With r2SCAN, we obtain for a largely disordered AuTi/a-HfSiO4 gate stack, interfacial oxygen 7 nm⁻² (remark: a learned potential made the glass) a work function of the separated electrode of 4.393 eV.